Relaxed structures from a DFT study of interstitial Ni at the P core of the Lomer edge dislocation in GaP (F-43m)

They can include metastable forms and reference structures, such as a clean host or a free molecule. Learned potentials proposed many of the starting structures, and made any amorphous part.

The defect in the dipole's cell (Ga280NiP280, charge +2), relaxed in r2SCAN:
561
Lattice="19.1433 -19.3605 -1.9294 19.1434 19.3605 1.9258 0 0 15.4207" pbc="T T T"
Ga 26.688 -0.589 -0.062
Ga 19.175 -17.298 -0.003
P 17.376 -15.86 -0.004
P 21.189 -15.917 -0.005
Ga 19.663 -11.77 -0.005
Ga 23.5 -11.808 -0.005
Ga 15.917 -11.666 -0.005
Ga 12.149 -11.507 -0.002
P 25.496 -10.46 -0.004
P 21.599 -10.39 -0.005
P 10.208 -10.253 -0.001
P 14.079 -10.258 -0.004
P 17.825 -10.33 -0.006
Ga 8.281 -6.418 0.002
Ga 12.125 -6.417 -0.004
Ga 15.881 -6.305 -0.007
Ga 19.604 -6.224 -0.004
Ga 23.457 -6.213 -0.004
Ga 27.383 -6.128 -0.002
Ga 31.326 -6.134 -0.004
P 10.205 -5.172 -0.001
P 6.453 -5.022 0.004
P 13.955 -5.02 -0.005
P 17.666 -4.84 -0.003
P 21.475 -4.827 -0.002
P 25.355 -4.77 -0.001
P 33.345 -4.773 -0.001
P 29.359 -4.667 -0.004
Ga 8.982 -1.203 0.001
Ga 11.414 -1.204 -0.002
Ga 5.311 -0.791 0.001
Ga 15.093 -0.792 -0.002
Ga 1.464 -0.714 0
Ga 18.942 -0.715 -0.002
Ga 22.808 -0.666 -0.011
Ga 35.876 -0.667 -0.003
Ga 31.934 -0.568 -0.001
P 18.79 -18.643 1.924
Ga 21.402 -14.551 1.923
Ga 17.59 -14.503 1.924
P 23.412 -13.206 1.922
P 19.548 -13.135 1.923
P 15.845 -12.984 1.926
Ga 10.207 -8.965 1.927
Ga 14.076 -8.968 1.923
Ga 17.833 -8.993 1.922
Ga 21.607 -9.001 1.923
Ga 25.489 -9.028 1.924
P 8.27 -7.706 1.929
P 12.144 -7.704 1.924
P 15.949 -7.619 1.922
P 19.698 -7.59 1.923
P 23.535 -7.615 1.924
P 27.419 -7.566 1.925
Ga 10.196 -3.899 1.927
Ga 6.555 -3.714 1.933
Ga 13.845 -3.711 1.921
Ga 17.474 -3.486 1.924
Ga 21.287 -3.454 1.925
Ga 25.19 -3.367 1.925
Ga 33.476 -3.371 1.925
Ga 29.365 -3.24 1.925
P 8.449 -2.442 1.926
P 11.95 -2.444 1.927
P 4.903 -2.128 1.928
P 15.503 -2.127 1.927
P 19.285 -2.061 1.927
P 23.131 -2.015 1.926
P 27.162 -1.981 1.925
P 35.556 -2.03 1.924
P 31.553 -1.923 1.925
Ni 27.807 0.153 1.925
Ga 7.862 1.826 1.926
Ga 12.541 1.823 1.929
Ga 3.888 2.013 1.926
Ga 16.521 2.011 1.929
Ga 20.384 2.063 1.928
Ga 24.178 2.114 1.928
Ga 34.54 2.127 1.923
Ga 27.7 2.613 1.927
Ga 31.037 2.586 1.925
P 10.205 2.977 1.927
P 5.995 3.324 1.924
P 14.415 3.318 1.931
P 18.368 3.44 1.93
P 22.193 3.492 1.929
P 25.747 3.781 1.927
P 32.968 3.793 1.923
P 29.373 4.12 1.925
Ga 8.271 7.413 1.926
Ga 12.143 7.413 1.928
Ga 16.056 7.548 1.93
Ga 19.894 7.587 1.93
Ga 23.645 7.689 1.929
Ga 27.412 7.85 1.927
P 10.207 8.879 1.927
P 14.063 8.898 1.928
P 17.958 8.966 1.93
P 21.735 9.024 1.931
P 25.481 9.099 1.929
Ga 16.102 13.149 1.928
Ga 19.952 13.134 1.929
Ga 23.671 13.051 1.931
P 18.083 14.532 1.927
P 21.889 14.518 1.928
Ga 15.881 -6.306 3.849
P 13.955 -5.02 3.85
P 34.059 0.793 3.849
P 28.312 1.268 3.841
Ga 19.171 -17.299 3.852
P 17.37 -15.862 3.851
P 21.186 -15.918 3.85
Ga 19.663 -11.77 3.85
Ga 23.5 -11.808 3.851
Ga 15.917 -11.665 3.853
Ga 12.149 -11.505 3.854
P 25.496 -10.46 3.852
P 21.599 -10.39 3.85
P 10.208 -10.252 3.855
P 14.08 -10.257 3.852
P 17.825 -10.329 3.851
Ga 8.281 -6.418 3.858
Ga 12.125 -6.418 3.852
Ga 19.604 -6.223 3.851
Ga 23.457 -6.213 3.853
Ga 27.382 -6.127 3.852
Ga 31.326 -6.134 3.855
P 10.205 -5.172 3.855
P 6.453 -5.022 3.86
P 17.666 -4.84 3.852
P 21.475 -4.827 3.853
P 25.355 -4.77 3.851
P 33.345 -4.772 3.852
P 29.359 -4.667 3.854
Ga 8.982 -1.203 3.856
Ga 11.414 -1.204 3.853
Ga 5.311 -0.791 3.856
Ga 15.093 -0.792 3.853
Ga 1.464 -0.714 3.855
Ga 18.941 -0.714 3.855
Ga 22.808 -0.666 3.864
Ga 35.876 -0.667 3.851
Ga 26.687 -0.59 3.912
Ga 31.934 -0.568 3.851
P 7.419 0.504 3.852
P 12.987 0.499 3.858
P 3.514 0.668 3.853
P 16.893 0.666 3.857
P 20.757 0.719 3.857
P 24.619 0.799 3.878
P 30.533 1.323 3.861
Ga 10.206 4.45 3.855
Ga 6.157 4.711 3.852
Ga 14.252 4.707 3.858
Ga 18.154 4.806 3.858
Ga 21.971 4.854 3.855
Ga 25.656 5.095 3.856
Ga 33.053 5.103 3.855
Ga 29.357 5.362 3.853
P 8.25 5.965 3.854
P 12.163 5.964 3.856
P 16.144 6.15 3.858
P 20.011 6.22 3.858
P 23.719 6.369 3.859
P 27.422 6.569 3.854
P 31.286 6.576 3.853
Ga 10.209 10.325 3.855
Ga 14.07 10.33 3.856
Ga 17.95 10.356 3.857
Ga 21.724 10.362 3.859
Ga 25.481 10.39 3.857
P 16.023 11.744 3.856
P 23.607 11.737 3.858
P 12.142 11.791 3.855
P 19.86 11.766 3.857
Ga 18.265 15.907 3.855
Ga 22.077 15.874 3.856
P 20.266 17.297 3.853
P 18.783 -18.644 5.779
Ga 21.4 -14.552 5.778
Ga 17.588 -14.505 5.779
P 23.411 -13.206 5.778
P 19.546 -13.136 5.778
P 15.843 -12.986 5.781
Ga 10.206 -8.965 5.782
Ga 14.075 -8.968 5.779
Ga 17.834 -8.991 5.777
Ga 21.607 -9.002 5.778
Ga 25.489 -9.028 5.78
P 8.27 -7.705 5.785
P 12.143 -7.704 5.78
P 15.949 -7.62 5.778
P 19.698 -7.589 5.778
P 23.535 -7.616 5.78
P 27.419 -7.565 5.78
Ga 10.196 -3.898 5.782
Ga 6.555 -3.714 5.788
Ga 13.845 -3.711 5.776
Ga 17.475 -3.485 5.78
Ga 21.29 -3.456 5.782
Ga 25.221 -3.378 5.782
Ga 33.477 -3.375 5.779
Ga 29.368 -3.228 5.774
P 8.449 -2.442 5.782
P 11.95 -2.443 5.783
P 4.903 -2.128 5.783
P 15.504 -2.127 5.782
P 19.288 -2.063 5.782
P 23.142 -2.033 5.783
P 35.554 -2.03 5.778
P 27.149 -1.932 5.792
P 31.554 -1.924 5.777
Ga 7.861 1.826 5.781
Ga 12.541 1.823 5.784
Ga 3.886 2.013 5.781
Ga 16.521 2.011 5.785
Ga 20.382 2.061 5.786
Ga 24.154 2.13 5.798
Ga 34.532 2.123 5.778
Ga 27.701 2.55 5.763
Ga 31.02 2.586 5.797
P 10.205 2.977 5.783
P 5.993 3.323 5.779
P 14.415 3.318 5.786
P 18.367 3.44 5.786
P 22.181 3.503 5.789
P 25.762 3.761 5.774
P 32.957 3.786 5.785
P 29.346 4.108 5.774
Ga 8.271 7.414 5.782
Ga 12.143 7.413 5.783
Ga 16.056 7.548 5.785
Ga 19.894 7.587 5.785
Ga 23.644 7.69 5.786
Ga 27.412 7.851 5.78
P 10.207 8.879 5.782
P 14.063 8.898 5.784
P 17.958 8.966 5.785
P 21.735 9.024 5.787
P 25.481 9.099 5.784
Ga 16.102 13.149 5.783
Ga 19.952 13.134 5.785
Ga 23.671 13.051 5.787
P 18.083 14.532 5.782
P 21.889 14.518 5.783
Ga 19.168 -17.3 7.707
P 17.365 -15.864 7.706
P 21.183 -15.918 7.705
Ga 19.662 -11.77 7.705
Ga 23.499 -11.809 7.706
Ga 15.918 -11.663 7.706
Ga 12.144 -11.511 7.708
P 25.495 -10.46 7.707
P 21.598 -10.391 7.705
P 10.207 -10.253 7.71
P 14.076 -10.261 7.706
P 17.825 -10.328 7.705
Ga 8.281 -6.418 7.713
Ga 12.124 -6.417 7.707
Ga 15.881 -6.305 7.704
Ga 19.604 -6.224 7.707
Ga 23.456 -6.213 7.708
Ga 27.382 -6.128 7.707
Ga 31.322 -6.129 7.708
P 10.204 -5.171 7.71
P 6.453 -5.022 7.715
P 13.955 -5.019 7.705
P 17.666 -4.839 7.707
P 21.474 -4.828 7.709
P 25.356 -4.773 7.709
P 33.344 -4.772 7.708
P 29.351 -4.655 7.706
Ga 8.982 -1.202 7.711
Ga 11.414 -1.203 7.708
Ga 5.309 -0.791 7.711
Ga 15.096 -0.792 7.709
Ga 1.46 -0.714 7.71
Ga 18.951 -0.714 7.71
Ga 22.834 -0.67 7.711
Ga 35.866 -0.669 7.706
Ga 26.784 -0.574 7.715
Ga 31.921 -0.576 7.707
P 7.418 0.504 7.707
P 12.989 0.499 7.713
P 3.511 0.668 7.708
P 16.899 0.666 7.712
P 20.772 0.715 7.711
P 24.655 0.789 7.713
P 34.045 0.79 7.705
P 28.234 1.293 7.708
P 30.473 1.294 7.71
Ga 10.205 4.45 7.71
Ga 6.156 4.711 7.708
Ga 14.252 4.707 7.713
Ga 18.154 4.806 7.714
Ga 21.968 4.858 7.716
Ga 25.665 5.084 7.705
Ga 33.051 5.101 7.711
Ga 29.35 5.357 7.703
P 8.249 5.965 7.709
P 12.163 5.964 7.711
P 16.144 6.15 7.714
P 20.01 6.223 7.715
P 23.726 6.362 7.71
P 27.42 6.571 7.707
P 31.281 6.57 7.704
Ga 10.208 10.325 7.71
Ga 14.07 10.33 7.712
Ga 17.95 10.357 7.712
Ga 21.725 10.362 7.715
Ga 25.481 10.39 7.712
P 16.023 11.744 7.711
P 23.608 11.736 7.714
P 12.141 11.791 7.712
P 19.86 11.766 7.713
Ga 18.264 15.907 7.71
Ga 22.076 15.874 7.711
P 20.265 17.297 7.708
P 18.783 -18.644 9.635
Ga 21.4 -14.552 9.633
Ga 17.587 -14.505 9.633
P 23.411 -13.206 9.632
P 19.546 -13.136 9.632
P 15.843 -12.986 9.631
Ga 10.206 -8.965 9.637
Ga 14.075 -8.968 9.632
Ga 17.833 -8.992 9.632
Ga 21.607 -9.002 9.633
Ga 25.489 -9.027 9.635
P 8.27 -7.705 9.64
P 12.143 -7.705 9.634
P 15.948 -7.62 9.631
P 19.698 -7.59 9.634
P 23.534 -7.616 9.634
P 27.419 -7.564 9.635
Ga 10.196 -3.898 9.637
Ga 6.555 -3.714 9.644
Ga 13.846 -3.711 9.631
Ga 17.476 -3.485 9.635
Ga 21.293 -3.454 9.636
Ga 25.226 -3.375 9.636
Ga 33.475 -3.375 9.636
Ga 29.356 -3.225 9.635
P 8.448 -2.441 9.637
P 11.951 -2.443 9.638
P 4.902 -2.128 9.638
P 15.505 -2.128 9.637
P 19.29 -2.063 9.637
P 23.147 -2.032 9.637
P 35.552 -2.031 9.635
P 27.153 -1.93 9.636
P 31.55 -1.927 9.635
Ga 7.86 1.826 9.636
Ga 12.543 1.822 9.639
Ga 3.884 2.013 9.636
Ga 16.524 2.011 9.639
Ga 20.388 2.06 9.638
Ga 24.173 2.121 9.638
Ga 34.527 2.121 9.633
Ga 27.703 2.572 9.636
Ga 31.001 2.574 9.635
P 10.205 2.977 9.638
P 5.992 3.323 9.634
P 14.416 3.318 9.641
P 18.371 3.439 9.64
P 22.191 3.496 9.639
P 25.76 3.771 9.637
P 32.944 3.774 9.634
P 29.351 4.122 9.635
Ga 8.271 7.413 9.637
Ga 12.142 7.413 9.639
Ga 16.056 7.549 9.641
Ga 19.893 7.59 9.641
Ga 23.649 7.684 9.64
Ga 27.412 7.849 9.637
P 10.207 8.879 9.638
P 14.062 8.898 9.64
P 17.957 8.967 9.641
P 21.739 9.021 9.641
P 25.482 9.099 9.639
Ga 16.101 13.148 9.638
Ga 19.951 13.135 9.639
Ga 23.671 13.051 9.642
P 18.082 14.532 9.637
P 21.888 14.518 9.638
Ga 19.171 -17.299 11.562
P 17.37 -15.862 11.561
P 21.186 -15.918 11.56
Ga 19.663 -11.77 11.559
Ga 23.5 -11.809 11.56
Ga 15.917 -11.665 11.559
Ga 12.149 -11.505 11.562
P 25.496 -10.46 11.562
P 21.599 -10.391 11.56
P 10.208 -10.252 11.565
P 14.08 -10.257 11.56
P 17.825 -10.33 11.559
Ga 8.281 -6.418 11.568
Ga 12.125 -6.417 11.562
Ga 15.881 -6.306 11.558
Ga 19.604 -6.224 11.561
Ga 23.456 -6.213 11.562
Ga 27.382 -6.128 11.564
Ga 31.322 -6.129 11.564
P 10.205 -5.172 11.565
P 6.453 -5.022 11.569
P 13.955 -5.02 11.56
P 17.666 -4.84 11.562
P 21.474 -4.828 11.562
P 25.356 -4.773 11.562
P 33.344 -4.772 11.564
P 29.351 -4.655 11.565
Ga 8.982 -1.202 11.566
Ga 11.414 -1.203 11.563
Ga 5.309 -0.791 11.566
Ga 15.096 -0.792 11.564
Ga 1.46 -0.714 11.565
Ga 18.951 -0.715 11.564
Ga 22.834 -0.67 11.563
Ga 35.867 -0.669 11.562
Ga 26.784 -0.574 11.557
Ga 31.921 -0.576 11.563
P 7.418 0.504 11.563
P 12.99 0.498 11.568
P 3.511 0.668 11.563
P 16.899 0.666 11.567
P 20.772 0.715 11.565
P 24.655 0.789 11.562
P 34.045 0.79 11.562
P 28.233 1.293 11.564
P 30.473 1.293 11.56
Ga 10.205 4.449 11.565
Ga 6.156 4.711 11.562
Ga 14.252 4.707 11.568
Ga 18.154 4.806 11.567
Ga 21.968 4.858 11.563
Ga 25.665 5.084 11.57
Ga 33.051 5.101 11.556
Ga 29.35 5.358 11.568
P 8.249 5.965 11.564
P 12.163 5.964 11.566
P 16.144 6.149 11.568
P 20.01 6.223 11.567
P 23.726 6.362 11.569
P 27.42 6.571 11.566
P 31.281 6.57 11.564
Ga 10.208 10.325 11.565
Ga 14.069 10.332 11.566
Ga 17.949 10.357 11.568
Ga 21.724 10.362 11.567
Ga 25.481 10.39 11.567
P 16.022 11.744 11.567
P 23.607 11.736 11.569
P 12.139 11.795 11.565
P 19.86 11.766 11.566
Ga 18.263 15.907 11.565
Ga 22.076 15.874 11.566
P 20.264 17.297 11.563
P 18.79 -18.643 13.49
Ga 21.402 -14.551 13.488
Ga 17.59 -14.503 13.488
P 23.412 -13.206 13.488
P 19.548 -13.135 13.487
P 15.845 -12.985 13.487
Ga 10.207 -8.965 13.492
Ga 14.076 -8.968 13.488
Ga 17.833 -8.993 13.487
Ga 21.607 -9.002 13.488
Ga 25.489 -9.028 13.49
P 8.27 -7.706 13.495
P 12.144 -7.705 13.49
P 15.949 -7.62 13.487
P 19.698 -7.59 13.489
P 23.535 -7.616 13.489
P 27.419 -7.565 13.491
Ga 10.196 -3.898 13.492
Ga 6.555 -3.714 13.498
Ga 13.845 -3.711 13.486
Ga 17.475 -3.486 13.489
Ga 21.289 -3.456 13.49
Ga 25.221 -3.378 13.489
Ga 33.477 -3.375 13.492
Ga 29.369 -3.228 13.497
P 8.448 -2.442 13.492
P 11.95 -2.443 13.493
P 4.903 -2.128 13.493
P 15.504 -2.127 13.492
P 19.288 -2.063 13.492
P 23.142 -2.033 13.49
P 35.555 -2.03 13.491
P 27.149 -1.933 13.479
P 31.554 -1.924 13.493
Ga 7.861 1.826 13.491
Ga 12.541 1.823 13.494
Ga 3.886 2.013 13.491
Ga 16.521 2.011 13.493
Ga 20.382 2.061 13.491
Ga 24.154 2.13 13.478
Ga 34.532 2.123 13.489
Ga 27.7 2.55 13.51
Ga 31.02 2.586 13.473
P 10.205 2.977 13.492
P 5.993 3.323 13.489
P 14.415 3.318 13.496
P 18.367 3.44 13.495
P 22.181 3.503 13.49
P 25.761 3.761 13.5
P 32.957 3.786 13.482
P 29.346 4.108 13.496
Ga 8.271 7.413 13.492
Ga 12.142 7.413 13.493
Ga 16.056 7.548 13.495
Ga 19.894 7.587 13.496
Ga 23.644 7.69 13.493
Ga 27.412 7.851 13.494
P 10.207 8.879 13.493
P 14.062 8.898 13.493
P 17.958 8.966 13.496
P 21.735 9.024 13.495
P 25.481 9.099 13.495
Ga 16.101 13.148 13.494
Ga 19.952 13.134 13.494
Ga 23.671 13.051 13.497
P 18.082 14.532 13.493
P 21.888 14.518 13.493
P 7.419 0.504 15.418
P 12.988 0.499 15.423
P 3.514 0.668 15.419
P 16.893 0.666 15.422
P 20.758 0.719 15.42
P 24.619 0.799 15.397
P 34.059 0.793 15.418
P 28.311 1.269 15.431
P 30.533 1.322 15.409
Ga 10.206 4.45 15.42
Ga 6.157 4.711 15.418
Ga 14.252 4.707 15.423
Ga 18.154 4.806 15.422
Ga 21.97 4.854 15.423
Ga 25.655 5.095 15.419
Ga 33.053 5.103 15.412
Ga 29.357 5.362 15.418
P 8.249 5.965 15.419
P 12.163 5.964 15.421
P 16.144 6.15 15.423
P 20.011 6.22 15.424
P 23.719 6.369 15.42
P 27.422 6.569 15.42
P 31.286 6.576 15.415
Ga 10.208 10.325 15.42
Ga 14.07 10.33 15.42
Ga 17.95 10.356 15.423
Ga 21.724 10.362 15.424
Ga 25.481 10.39 15.422
P 16.023 11.744 15.421
P 23.607 11.737 15.424
P 12.141 11.791 15.419
P 19.86 11.766 15.422
Ga 18.264 15.906 15.42
Ga 22.076 15.874 15.421
P 20.265 17.297 15.419
